Simulation summary

Compound & Symmetry & System & Theory & Remark & Result \\
\hline
Mo2W2RuTa & I4/mmm, #139 & - & PET-OMat-S (machine-learned potential) & - & stiffness matrix element C44 101.2 GPa; Hill-averaged Poisson ratio 0.331; polycrystalline longitudinal sound velocity 5.107 km s⁻¹; v_t (polycrystal) 2.569 km s⁻¹; Debye temperature Θ_D from the average sound velocity 340.2 K \\
Nb4Pb3 & I4/mmm & - & PET-OMat-S (machine-learned potential) & - & stiffness matrix element C44 17.62 GPa; Hill-averaged Poisson ratio 0.340; polycrystalline longitudinal sound velocity 3.087 km s⁻¹; v_t (polycrystal) 1.520 km s⁻¹; Debye temperature Θ_D from the average sound velocity 180.6 K \\
AgZrHf & P4/nmm, #129 & - & PET-MAD-S 1.6 (machine-learned potential) & - & stiffness matrix element C44 73.15 GPa; Hill-averaged Poisson ratio 0.309; polycrystalline longitudinal sound velocity 3.999 km s⁻¹; v_t (polycrystal) 2.104 km s⁻¹; Debye temperature Θ_D from the average sound velocity 254.3 K \\
CuCaAs & P-6m2, #187 & - & PET-OMAD-S (machine-learned potential) & - & stiffness matrix element C44 27.29 GPa; Hill-averaged Poisson ratio 0.250; polycrystalline longitudinal sound velocity 4.856 km s⁻¹; v_t (polycrystal) 2.804 km s⁻¹; Debye temperature Θ_D from the average sound velocity 343.2 K \\
FeCu2Ga & P4/mmm & - & PET-OMat-S (machine-learned potential) & - & stiffness matrix element C44 79.81 GPa; Hill-averaged Poisson ratio 0.315; polycrystalline longitudinal sound velocity 5.054 km s⁻¹; v_t (polycrystal) 2.627 km s⁻¹; Debye temperature Θ_D from the average sound velocity 379.4 K \\
LuSiO & R-3m, #166 & - & SevenNet-0 (machine-learned potential) & - & stiffness matrix element C44 60.00 GPa; Hill-averaged Poisson ratio 0.336; polycrystalline longitudinal sound velocity 5.121 km s⁻¹; v_t (polycrystal) 2.548 km s⁻¹; Debye temperature Θ_D from the average sound velocity 337.6 K \\
Ni2Pt3Co2 & I4mm, #107 & - & EAM (force field) & - & stiffness matrix element C44 100.4 GPa; Hill-averaged Poisson ratio 0.366; polycrystalline longitudinal sound velocity 4.121 km s⁻¹; v_t (polycrystal) 1.891 km s⁻¹; Debye temperature Θ_D from the average sound velocity 273.2 K \\
VSrF6 & Fm-3m, #225 & on the lattice of SrMoF6 & DFT (PBEsol) & - & stiffness matrix element C44 9.34 GPa; maximum spin magnetic moment on a single atom 0.835 μB; Hill-averaged Poisson ratio 0.297; polycrystalline longitudinal sound velocity 4.574 km s⁻¹; v_t (polycrystal) 2.456 km s⁻¹; Debye temperature Θ_D from the average sound velocity 298.1 K \\
Na3NO3Se & R3c, #161 & - & MACE-MPA-0 (machine-learned potential) & - & stiffness matrix element C44 21.81 GPa; Hill-averaged Poisson ratio 0.357; polycrystalline longitudinal sound velocity 4.449 km s⁻¹; v_t (polycrystal) 2.099 km s⁻¹; Debye temperature Θ_D from the average sound velocity 283.2 K \\
GaIr3Mg2 & R-3m, #166 & - & SevenNet-l3i5 (machine-learned potential) & - & stiffness matrix element C44 38.95 GPa; Hill-averaged Poisson ratio 0.377; polycrystalline longitudinal sound velocity 4.527 km s⁻¹; v_t (polycrystal) 2.011 km s⁻¹; Debye temperature Θ_D from the average sound velocity 266.4 K \\
Ni12CoFe3 & P4/mmm, #123 & - & PET-OMat-S (machine-learned potential) & - & stiffness matrix element C44 131.8 GPa; Hill-averaged Poisson ratio 0.262; polycrystalline longitudinal sound velocity 5.755 km s⁻¹; v_t (polycrystal) 3.269 km s⁻¹; Debye temperature Θ_D from the average sound velocity 487.2 K \\
LuCuCdAs2 & P3m1 & - & PET-MAD-S 1.6 (machine-learned potential) & - & stiffness matrix element C44 11.57 GPa; Hill-averaged Poisson ratio 0.332; polycrystalline longitudinal sound velocity 3.589 km s⁻¹; v_t (polycrystal) 1.799 km s⁻¹; Debye temperature Θ_D from the average sound velocity 216.0 K \\
TaNa3Se4 & I-42m, #121 & - & PET-OMAD-S (machine-learned potential) & - & stiffness matrix element C44 2.73 GPa; Hill-averaged Poisson ratio 0.450; polycrystalline longitudinal sound velocity 2.467 km s⁻¹; v_t (polycrystal) 0.747 km s⁻¹; Debye temperature Θ_D from the average sound velocity 79.93 K \\
vanadium(V) oxide arsenate & P4/nmm, #129 & - & SevenNet-0+D3(BJ) (machine-learned potential) & - & stiffness matrix element C44 9.81 GPa; Hill-averaged Poisson ratio 0.261 \\
Co5Si & P-62m & - & PET-OMat-S (machine-learned potential) & - & stiffness matrix element C44 75.19 GPa; Hill-averaged Poisson ratio 0.300; polycrystalline longitudinal sound velocity 6.037 km s⁻¹; v_t (polycrystal) 3.224 km s⁻¹; Debye temperature Θ_D from the average sound velocity 486.0 K \\
Mo4UC4 & I4/m, #87 & - & SevenNet-l3i5 (machine-learned potential) & - & stiffness matrix element C44 68.24 GPa; Hill-averaged Poisson ratio 0.357; polycrystalline longitudinal sound velocity 5.453 km s⁻¹; v_t (polycrystal) 2.569 km s⁻¹; Debye temperature Θ_D from the average sound velocity 373.8 K \\
Zr2Hf3C4N & R3m, #160 & - & MACE-MPA-0 (machine-learned potential) & - & stiffness matrix element C44 194.4 GPa; Hill-averaged Poisson ratio 0.217; polycrystalline longitudinal sound velocity 7.174 km s⁻¹; v_t (polycrystal) 4.312 km s⁻¹; Debye temperature Θ_D from the average sound velocity 610.0 K \\
ordered SnS0.6Se0.2Te0.2 & R3m, #160 & - & SevenNet-l3i5 (machine-learned potential) & - & stiffness matrix element C44 19.06 GPa; Hill-averaged Poisson ratio 0.317; polycrystalline longitudinal sound velocity 3.187 km s⁻¹; v_t (polycrystal) 1.649 km s⁻¹; Debye temperature Θ_D from the average sound velocity 182.4 K \\
Y2Pt5Si2 & P4/mmm & - & DFT (PBEsol) & - & stiffness matrix element C44 90.41 GPa; Hill-averaged Poisson ratio 0.336; polycrystalline longitudinal sound velocity 4.440 km s⁻¹; v_t (polycrystal) 2.208 km s⁻¹; Debye temperature Θ_D from the average sound velocity 288.1 K \\
SnCo2Fe2 & R-3m, #166 & - & PET-OMat-S (machine-learned potential) & - & stiffness matrix element C44 56.79 GPa; Hill-averaged Poisson ratio 0.328; polycrystalline longitudinal sound velocity 5.108 km s⁻¹; v_t (polycrystal) 2.587 km s⁻¹; Debye temperature Θ_D from the average sound velocity 366.1 K \\
double perovskite OsCdBa2O6 & - & - & DFT (PBEsol) & - & stiffness matrix element C44 46.94 GPa; maximum spin magnetic moment on a single atom 0.948 μB; Hill-averaged Poisson ratio 0.325; polycrystalline longitudinal sound velocity 5.098 km s⁻¹; v_t (polycrystal) 2.597 km s⁻¹; Debye temperature Θ_D from the average sound velocity 357.8 K \\
Co3MoSi4 & R3, #146 & - & PET-OMat-S (machine-learned potential) & - & stiffness matrix element C44 90.40 GPa; Hill-averaged Poisson ratio 0.296; polycrystalline longitudinal sound velocity 6.744 km s⁻¹; v_t (polycrystal) 3.631 km s⁻¹; Debye temperature Θ_D from the average sound velocity 525.8 K \\
Pb2Ag6Ca & P4/mmm, #123 & - & MACE-MPA-0 (machine-learned potential) & - & stiffness matrix element C44 20.45 GPa; Hill-averaged Poisson ratio 0.379 \\
ZrCoMnSi2 & I-4m2, #119 & - & MACE-MPA-0 (machine-learned potential) & - & stiffness matrix element C44 107.5 GPa; Hill-averaged Poisson ratio 0.262; polycrystalline longitudinal sound velocity 6.862 km s⁻¹; v_t (polycrystal) 3.896 km s⁻¹; Debye temperature Θ_D from the average sound velocity 534.0 K \\
Pd3CoGe2 & P3m1, #156 & - & PET-OMat-S (machine-learned potential) & - & stiffness matrix element C44 36.97 GPa; Hill-averaged Poisson ratio 0.417; polycrystalline longitudinal sound velocity 4.145 km s⁻¹; v_t (polycrystal) 1.562 km s⁻¹; Debye temperature Θ_D from the average sound velocity 215.6 K \\
ZnPb4S3Se2 & I4/mmm & - & PET-OMAD-S (machine-learned potential) & - & stiffness matrix element C44 0.83 GPa; Hill-averaged Poisson ratio 0.350 \\
SnCuPd & P4/nmm, #129 & - & MACE-MPA-0 (machine-learned potential) & - & stiffness matrix element C44 11.75 GPa; Hill-averaged Poisson ratio 0.415; polycrystalline longitudinal sound velocity 3.603 km s⁻¹; v_t (polycrystal) 1.372 km s⁻¹; Debye temperature Θ_D from the average sound velocity 179.6 K \\
Zn6AgSc & P4/mmm, #123 & - & SevenNet-0 (machine-learned potential) & doubtful: it relaxed to a cell whose proportions differ from the given one's by over 8% & stiffness matrix element C44 11.91 GPa; Hill-averaged Poisson ratio 0.433; polycrystalline longitudinal sound velocity 3.709 km s⁻¹; v_t (polycrystal) 1.279 km s⁻¹; Debye temperature Θ_D from the average sound velocity 171.1 K \\
Mg4CoCu3 & P4/mmm & - & SevenNet-0 (machine-learned potential) & - & stiffness matrix element C44 45.47 GPa; Hill-averaged Poisson ratio 0.338; polycrystalline longitudinal sound velocity 4.855 km s⁻¹; v_t (polycrystal) 2.401 km s⁻¹; Debye temperature Θ_D from the average sound velocity 324.3 K \\
Li7Co & Fm-3m, #225 & - & DFT (PBEsol) & not the ground state & stiffness matrix element C44 18.28 GPa; maximum spin magnetic moment on a single atom 1.369 μB; Hill-averaged Poisson ratio 0.263; polycrystalline longitudinal sound velocity 4.997 km s⁻¹; v_t (polycrystal) 2.834 km s⁻¹; Debye temperature Θ_D from the average sound velocity 373.0 K \\
InAl5As4Bi2 & P3m1 & on the lattice of InAl5As4Sb2 & DFT (PBEsol) & - & stiffness matrix element C44 15.02 GPa; Hill-averaged Poisson ratio 0.354; polycrystalline longitudinal sound velocity 4.159 km s⁻¹; v_t (polycrystal) 1.978 km s⁻¹; Debye temperature Θ_D from the average sound velocity 224.4 K \\
ZnCo2Y3 & P4/mmm, #123 & - & hybrid DFT (HSE06) & doubtful & stiffness matrix element C44 47.00 GPa; Hill-averaged Poisson ratio 0.219; polycrystalline longitudinal sound velocity 4.594 km s⁻¹; v_t (polycrystal) 2.756 km s⁻¹; Debye temperature Θ_D from the average sound velocity 326.4 K \\